First-principles data

DFT (r2SCAN) gives the Va(O)–La(Hf) center in hafnon (HfSiO4) (charge +1) (remark: such values missed their lab check) an initial-state chemical shift of the oxygen 1s binding energy for one atom 2.3 Å from the centre of the defect, referenced to the perfect lattice of 0.17 eV, an O 1s core-electron binding energy shift ΔCEBE referenced to defect-free bulk (initial-state model, mean of 2 atoms at a distance of 2.5 Å from the defect centre) of -0.07 eV, an O 1s core-electron binding energy shift ΔCEBE referenced to defect-free bulk (initial-state model, mean of 2 atoms at a distance of 2.6 Å from the defect centre) of -0.24 eV, an O 1s core-electron binding energy shift ΔCEBE referenced to defect-free bulk (initial-state model, mean of 2 atoms at a distance of 3.2 Å from the defect centre) of 0.49 eV, an initial-state ΔBE(O 1s) w.r.t. perfect crystal (one atom at r = 3.3 Å from defect center, 3rd highest value of 3 site types at this r) of -0.20 eV and an oxygen 1s initial-state chemical shift in binding energy, referenced to the perfect lattice, for the atom with the 2nd highest value among 3 distinct kinds lying 3.3 Å from the centre of the defect of -0.11 eV.
LAK on r2SCAN geometries predicts that an In atom (bonded to 6 O; 3.79 Å from the defect) at an O vacancy holding one H (charge -1; as H on metal; the missing O was bonded to 3 Ga; nearest metals Ga at 1.8 Å, Ga at 1.8 Å, Ga at 2.0 Å, Ga at 3.3 Å and Ga at 3.6 Å) in amorphous In-Ga oxide (In:Ga = 1:5) (remark: such values missed their lab check, which had only other elements; a learned potential made the glass; metals trap two of the electrons, and in HSE06 such forms are almost never as stable as charge +1) has a C_Q (e²qQ/h) of ¹¹⁵In of 179 MHz.
HSE06 ΔSCF on r2SCAN+rVV10 geometries predicts that an N atom (in C11H24N3Zr; bonded to H, 2 C and Zr) of reacted ZrCp(NMe2)3 (turned into C11H24N3Zr (with H from the slab, on O)) on β-Si3N4(0001) surface with 6.0 OH and 6.0 NH groups per nm² (coverage 0.67 per nm²) (remark: its lab check passed, but had no case like this; the surface is metastable, as it has a lower form; other products may be lower) has a BE(N 1s) relative to E_vac of the surface prior to adsorption (single-line experimental calibration) of 405.19 eV and a binding energy offset of the nitrogen 1s photoemission peak from the substrate's own peak of 2.29 eV.
DFT-PBEsol gives the step running along the [011] direction on the (100) facet of Ni (space group Fm-3m) (unreconstructed, one layer high, from the vicinal (7 -1 1) surface with terraces 8.6 Å wide, for the Ni atom with 7 neighbours within 2.94 Å) an outward displacement from the bulk position normal to the vicinal surface of -0.11 angstrom, a mean bond strain with respect to the bulk crystal of -1.9 %, a mean energy of the filled d states (EF set to zero) of -1.67 eV and a site-resolved magnetic moment of 0.74 Bohr magnetons.
DFT (r2SCAN) gives an O atom (bonded to 2 In and 1 Ga; 2.75 Å from the defect) at an O vacancy (charge +2; the missing O was bonded to 1 In and 2 Ga; nearest metals Ga at 1.7 Å, In at 2.4 Å, Ga at 2.9 Å, Ga at 3.0 Å and In at 3.4 Å) in amorphous In-Ga-Zn oxide (In:Ga:Zn = 3:2:1) (remark: such values missed their lab check; a learned potential made the glass; includes a lasting rearrangement of the glass; the sign means little, as η is near 1) a ¹⁷O quadrupolar coupling constant C_Q of -3.06 MHz and a quadrupole asymmetry parameter η of 0.99.
HISS gives an O vacancy with added H near the interface of SiO2 on the polar faces of GaN (5.8 Å into the amorphous SiO2 from interface 1, the Ga face, (0001), of GaN against SiO2) (remark: one site in one model; the passivant doesn't stay bonded at the defect; the defect moves or rebonds away from this site; not checked against measurements) a binding energy with respect to free atomic hydrogen (positive if favorable) for a Fermi level at the GaN valence band edge of 5.51 eV and a binding energy relative to an isolated H atom with the Fermi level at midgap of GaN (positive = bound) of 3.48 eV.
rev-vdW-DF2 gives the band of the bend of OH bonded to Si (mixed with the motion of the slab's own bonds; Si-O stretch of OH bonded to Si; the 2nd highest in wavenumber of 3 such; one mode per cell) at the reacting site before the step O-H* + SiMe3(NEt2) → O-SiMe2(NEt2)* + CH4 on amorphous SiO2 surface model (OH coverage = 4.1 nm⁻²) (1.5 nm² cell) (remark: such values missed their lab check in r2SCAN+rVV10; one small patch, and a learned potential made the glass; less sure, as it couples to atoms that were held) an ω_harm of 851 cm⁻¹.
r2SCAN+rVV10 predicts that the etch reaction MnCl2(s) + HCOOH(g) → MnCl(HCOO)(g) + HCl(g) of MnCl2 bulk phase (space group R-3m) has a ΔE_overall per atom removed of 2.50 eV.
HSE06 ΔSCF on r2SCAN geometries gives the N(O)–La(Zr) center in HfZrO4 (space group Pc) (polar orthorhombic phase, Hf and Zr in alternate (001) planes, charge +2, on the O site with 2 Hf at 2.04 to 2.13 Å and 1 Zr at 2.17 Å, atom: O with 1 N at 1.48 Å, 2 Hf at 2.11 to 2.78 Å and 1 Zr at 2.35 Å, 1.5 Å from the defect) (remark: such values missed their lab check) an O 1s core-level shift relative to the same site in the perfect crystal of 2.74 eV and an O 1s core-level binding energy shift relative to the average over O sites in the perfect crystal of 2.50 eV.
DFT-PBEsol predicts that the band of the Si-H stretch of SiH bonded to three Si (one mode per cell) at the reacting site before the step H* + H* → H2(g) (at the two atoms of one dimer (Si-H and Si-H)) on otherwise clean Si0.75Ge0.25(001)-2×1 (2.4 nm² cell) (remark: not checked against measurements; rough, from few k-points) has an integrated IR absorption intensity per cell, summed over both in-plane polarisations of 15 km/mol.
HSE06 ΔSCF on r2SCAN+rVV10 geometries predicts that an F atom (in F5Mo; bonded to Mo; F-Mo 1.84 Å; one of 3 alike) of reacted MoF6 (split into F5Mo (on O and Y) and F (on Y)) on clean bixbyite Y2O3(111) surface (coverage 0.52 per nm²) (remark: not checked against measurements; other products may be lower; less sure, as electrons probably drifted into a level that the hole pulls down) has a F 1s core-electron binding energy shift (ΔCEBE) relative to F bound to Mo in an isolated MoF6 molecule of -2.82 eV.
optB88-vdW//rev-vdW-DF2 predicts that the reaction HfCpCl3* → Hf(cyclo[CCHCHCHCH])Cl3* + H* on Hf/N-terminated HfN(100) (remark: this method puts whole depositions too far uphill) has a ΔE of reaction with adsorbates at infinite separation of -0.85 eV.